Simulation summary

| Formula | Case | Functional | Remark | Energy of Pt in the substitutional position above its ground-state configuration there [eV] | Relative energy of the substitutional Pt–vacancy pair on Cu sites, referenced to the most stable Pt state there [eV] |
|---|---|---|---|---|---|
| Pt diffusing along the Cu(111)/TiN(111) CSL interface (N termination) | periodic interface cell with 4:3 surface cells, 30° between the lattices, TiN strain -2.4% × -2.4% | r²SCAN | this method missed its lab check; an idealized interface | 0.00 | 0.24 |